DFT results

titanium tin oxide (Ti3SnO8) (space group C2/m, no. 12), +2.4% biaxial strain in the (001) plane, other dimensions held by DFT (PBE) → harmonic mean of the directional hole effective masses 2.591 mₑ